Simulation summary

Crystal	Symmetry	Case	Theory	Surface energy γ [J m-2]
Cs₄PF	No. 31	(1 0 0) facet, t_film = 8.5 Å	WC	0.28